Simulation summary

Crystal & Functional & Remark & Adatom–Zn bond length (shortest) at the lowest-barrier diffusion transition state [Å] & Elevation above the unadsorbed surface's outermost atom at the activated state of the easiest hop [Å] & Bader charge at the transition state of the lowest-barrier hop [e] & Unsigned Hirshfeld spin moment of the adatom in the transition state for the easiest hop [Bohr magnetons] \\
\hline
isolated W adatom on a pseudomorphic Zn monolayer on Cu(100) & r2SCAN+rVV10 & functionals disagree on its spin; the added element's arrangement is assumed & 2.50 & 1.90 & 0.10 & 3.88 \\